Compound; Space group; Functional; Result
ErNbN2; P63/mmc, no. 194; r2SCAN+rVV10; "density 10.12 g/cm³; energy above competing phases -46 meV/atom"
Ca3PbSe4; Pmmm, no. 47; HSE06; calculated least direct gap 2.57 eV